1. reaction Ni(Cp)* → Ni(cyclo[CCHCHCHCH])* + H* on Ni/Si-terminated NiSi(111): harmonic transition-state theory on optB88-vdW//rev-vdW-DF2 (remark: the same calculation in rev-vdW-DF2 missed its lab check on barriers; a much lower path may exist) 200 °C forward rate constant, log10(k/s⁻¹) -3.1, 300 °C forward rate constant, log10(k/s⁻¹) -0.4, 400 °C forward rate constant, log10(k/s⁻¹) 1.4, 300 °C reverse rate constant per site at unit coverages, log10(k/s⁻¹) -1.5
2. otherwise bare Si(001)-(2×1), reaction SiHCl* → SiCl* + H* (decomposition of an adsorbed fragment; the group's H moves to a surface Si atom that is two bonds from its site) bridging the two atoms of one dimer (Si and Si), 2.36 nm² cell: transition-state theory on rev-vdW-DF2//r2SCAN+rVV10 (remark: r2SCAN+rVV10 missed its lab check on barriers; the path was followed in a higher electronic state) log10[k(400 °C)/s⁻¹] 6.9, log10[k(600 °C)/s⁻¹] 8.4, log10[k(800 °C)/s⁻¹] 9.3, log10[k(1000 °C)/s⁻¹] 9.9
3. gas-phase reaction TeH → Te + H: a collision-limit estimate on ωB97M(2)//PBE0-D3(BJ) (remark: not checked against measurements; spin-orbit coupling is treated only roughly) log10 of the upper limit to the high-pressure-limit rate constant (s⁻¹) at 200 °C -15.2, log10 of the upper limit to the high-pressure-limit rate constant (s⁻¹) at 300 °C -9.9, log10 of the upper limit to the high-pressure-limit rate constant (s⁻¹) at 400 °C -6.2
4. 2H-AlN, Al-site vanadium, in the growth that favours it most, with chemical potentials relative to the elements of -0.57 eV for V and -1.12 eV for Al: r2SCAN with HSE06 band edges (remark: not checked against measurements) ΔEf(q = +2) with the Fermi energy at the VBM -2.84 eV, ΔEf(q = +1) with the Fermi energy at the VBM -1.08 eV, ΔEf(q = 0) with the Fermi energy at the VBM 1.53 eV, ΔEf(q = -1) with the Fermi energy at the VBM 6.32 eV, ΔEf(q = -2) with the Fermi energy at the VBM 12.09 eV, E_form (EF at midgap) 1.53 eV
5. a-TiO2 slab with 4.1 surface OH per nm², MoO2Cl2 adsorbed on a full inhibitor layer of bis(dimethylamino)dimethylsilane (bound by SiMe2(NMe2)2 + H* → SiC4H12N* + C2H7N; 2.0 per nm²), less one molecule per cell,, 1.46 nm² cell: rev-vdW-DF2//r2SCAN+rVV10 (remark: not checked against measurements; one patch of a glass that a learned potential made) molecular adsorption energy (negative if bound) -0.83 eV
6. GaN(0001), with OH on three in four of the top Ga atoms and H2O on the rest, reaction O-H* + SiMe3(NMe2) → O-SiMe3* + HNMe2 (SiMe3(NMe2) = (dimethylamino)trimethylsilane), 1.05 nm² cell, gas at 10 Pa: transition-state theory on HSE06-D3(BJ)//r2SCAN+rVV10 (remark: r2SCAN+rVV10 missed its lab check on sticking probabilities; the polar slab has an unscreened field; the saddle may be that of another motion; the slab has a lower form; with estimated vibrations) log k (base 10, k in s⁻¹) for the surface reaction from the adsorbed state at 250 °C -5.1
7. Si–Si scission in Si(OH)3-SiH3 (Si cluster model) by HO2⁻ in water without O–O scission, 3 further explicit waters, etchant at 1 mol/L, associative path: r2SCAN-D4/SMD//B3LYP-D4 (remark: this method missed its lab check) Gibbs free energy of activation ΔG‡ at 25 °C for the greatest climb from the reactants or any previously reached minimum 53.7 kJ/mol, log10 k (Eyring, per bond, k in s⁻¹, 25 °C, 1 M etchant) 3.4
8. free-standing monolayer 1H-MoSe2 with a vacancy of one Mo and three of its Se neighbours (cut from the upper face), in a periodic sheet of 77 atoms: r2SCAN+rVV10 highest filled level relative to the vacuum (upper face) -5.38 eV, lowest empty level relative to the vacuum (upper face) -4.50 eV
9. unsupported 8-cation-layer (101) slab cleaved from ferroelectric o-Hf0.5Zr0.5O2 (Pca21), polar axis c, Hf and Zr in alternate planes, in-plane lattice relaxed, with areas as cut, with 1 × (OH⁻ added on the positive face and H⁺ added on the negative face) per 37 Å² cell: one-shot HSE06 on r2SCAN+rVV10 orbitals and geometries (remark: not checked against measurements; sensitive to the arrangement of H; the k-mesh can miss a band edge) bulk-referenced electron affinity (positive polarization face) 1.24 eV, bulk-referenced electron affinity (negative polarization face) 1.29 eV
10. amorphous oxide with a metal composition of In:Ga:Zn = 1:1:2, Ga atom (bonded to 4 O and 1 H; to 4 O without the defect; 1.70 Å from the defect) at interstitial H (charge -1; as H on metal; nearest metals Zn at 1.7 Å, Ga at 1.7 Å, Zn at 2.9 Å, Zn at 3.0 Å and In at 3.3 Å): r2SCAN (remark: such values missed their lab check; a learned potential made the glass; usually not the lowest form at this charge; includes a lasting rearrangement of the glass) ⁷¹Ga NMR quadrupolar coupling parameter C_Q 11.8 MHz, asymmetry parameter η of the electric field gradient tensor 0.07
11. dissociation of adsorbed CH2C(OH)CHCO into adsorbed CH2C(O)CHCO and H on Rh(111): RPBE//rev-vdW-DF2 (remark: not checked against measurements) ΔrE for separately adsorbed species -0.15 eV
12. 4H-SiC in P63mc, Tc on Si's site, on the hexagonal site of Si, net spin 1 μB at charge 0 and 0 μB at charge -1: DD-r2SCAN (remark: such values missed their lab check) PL FWHM (0 K, electron capture, initial charge 0) 0.32 eV, emission bandwidth at 0 K for hole capture by a center of charge -1 0.33 eV
13. F_i at the CoSi2(111)/Ti(0001) CSL interface (Si-terminated CoSi2), one solute atom per 0.86 nm², matched at 7:12 surface cells, rotated by 10.9°, Ti strained by -2.2% and -2.2%: RPBE (remark: the same calculation in r2SCAN missed its lab check; an idealized interface, with no sites tried inside the Ti; the partner has distorted; the fracture surfaces are metastable; the interface was relaxed in a higher electronic state; the conductor would break within itself first) Rice-Wang ΔW_sep per solute, solute retained on the cleaved Ti surface (< 0 embrittling) -1.94 eV
14. gas-phase ion-pair formation e⁻ + Fe(CO)3(NMe3) → Fe(CO)3⁻ + NMe3⁺ + e⁻: B2GP-PLYP-D3(BJ)//ωB97X-D3(BJ) (remark: not checked against measurements; spin-contaminated; a ground state's spin is unsure) 0 K thermochemical threshold energy 7.26 eV
15. amorphous oxide with a metal composition of In:Ga:Zn = 2:1:2, Zn atom (bonded to 4 O; 3.73 Å from the defect) at an O vacancy holding two H (charge +2; as one H on metal and a hydroxyl; the missing O was bonded to 3 In and 1 Ga; nearest metals Ga at 1.8 Å, In at 2.3 Å, In at 2.5 Å, In at 2.5 Å and Ga at 3.6 Å): r2SCAN (remark: such values missed their lab check; a learned potential made the glass) zinc-67 quadrupolar coupling C_Q 18.1 MHz, asymmetry parameter η of the electric field gradient tensor 0.39
16. H⁻ formation from gaseous GaH3(NH3) by electron-induced ion-pair dissociation, leaving GaH2(NH3)⁺: r2SCAN-D4//ωB97X-D3(BJ) (remark: not checked against measurements) 0 K thermochemical threshold energy 8.47 eV
17. gas-phase reaction BMe(OH)2 → B(OH)2 + Me: PBE0-D3(BJ) B-C bond length to the leaving ligand in the reactant 1.570 Å, cumulative Wiberg-Mayer bond order of the leaving ligand to the remaining fragment 0.98, relaxed force constant of the dissociating bond 379 N/m, Bader charge of the leaving ligand in the reactant -0.65 e, ΔE_elec for dissociation into unrelaxed fragments 494 kJ/mol
18. gas-phase reaction WO2HF → WO2 + HF: transition-state theory on PBE0-D3(BJ) (remark: not checked against measurements; the saddle lies below the separated products) log10(k∞/s⁻¹) at 200 °C -24.1, log10(k∞/s⁻¹) at 300 °C -17.0, log10(k∞/s⁻¹) at 400 °C -11.9
19. oxidative attack by aqueous Cl2 on the Ge–H bond of the Ge model cluster GeH(GeH3)2-H, 3 further explicit waters, etchant at 1 mol/L: ωB97M-V/SMD//B3LYP-D4 (remark: this method missed its lab check) Gibbs free energy of association of the separated reactants into the reactant complex at 25 °C 35.4 kJ/mol, product-complex free energy at 25 °C, referenced to the free reactants -277.0 kJ/mol
20. an adlayer of Cp on Si-terminated tetragonal WSi2(112), 1.24 nm² cell: RPBE//rev-vdW-DF2 (remark: not checked against measurements) average formation energy per adsorbed species at 0.8 per square nanometre, relative to CH4 and H2 in the gas phase 6.22 eV, average formation energy per adsorbed species at 1.6 per square nanometre, relative to CH4 and H2 in the gas phase 6.30 eV, average formation energy per adsorbed species at 2.4 per square nanometre, relative to CH4 and H2 in the gas phase 6.35 eV, average formation energy per adsorbed species at 3.2 per square nanometre, relative to CH4 and H2 in the gas phase 6.43 eV, average formation energy per adsorbed species at 4.0 per square nanometre, relative to CH4 and H2 in the gas phase 6.61 eV, average formation energy per adsorbed species at 4.8 per square nanometre, relative to CH4 and H2 in the gas phase 6.90 eV
21. Co1 Si2 in Fm-3m, #225, fluorite-type structure, in tension along [221], other stresses relaxed: r2SCAN ΔV/V0 at 12.5% tensile strain 5.0 %
22. HfF4(100) with one added HfF4 unit, reaction Hf(NH3)* + 4 F* → HfF4(NH3)(g) at the added Hf atom (originally bonded to 6 F), 1.52 nm² cell: ωB97M-V//r2SCAN+rVV10 (remark: not checked against measurements) energy required for desorption of the etch product 2.73 eV
23. reduced-density amorphous InGaZnO4 (ρ = 4.75 g cm⁻³), O atom (neighbours Ga at 1.84 Å (which has 4 O), Ga at 1.90 Å (4 O), In at 2.11 Å (4 O); 2.3 Å from the defect) at an O vacancy (charge +2; the missing O was bonded to 1 In and 2 Ga; nearest metals In at 2.5 Å, Ga at 2.6 Å, Ga at 2.8 Å, Zn at 3.3 Å and Zn at 3.3 Å): LAK with a full core hole on r2SCAN geometries (remark: such values missed their lab check; a learned potential made the glass) chemical shift of the O K absorption edge onset vs. the same atom with the defect absent -0.29 eV, shift of the intensity-weighted mean energy of the O K-edge absorption vs. the same atom with the defect absent -0.18 eV
24. hydroxylated monoclinic ZrO2(-111), with 4.5 bridging OH per nm², HfCl4 adsorbed on a full inhibitor layer of butanethiol (bound by BuSH + OH* → C4H9S* + H2O; 3.0 per nm²), less one molecule per cell,, 1.33 nm² cell, gas at 10 Pa: transition-state theory on optB88-vdW//r2SCAN+rVV10 (remark: not checked against measurements; with estimated vibrations) log10 θ_mol,eq (fractional, non-reactive) at 250 °C 0.0